| Formula | System | Theory | Remark | Relative energy with respect to the wurtzite film [meV per formula unit] |
|---|---|---|---|---|
| layered hexagonal (held flat) GaN with Gd on 8.33% of the cation sites | clamped to the wurtzite phase's (0001) plane at 0% biaxial strain, one quasi-random Ga44Gd4N48 cell | DFT-LDA | not checked against measurements | 511.2 |
| GaN with the flat-layer hexagonal structure, held unbuckled | clamped to the wurtzite phase's (0001) plane at 0% biaxial strain | r²SCAN+rVV10 | not checked against measurements | 586.3 |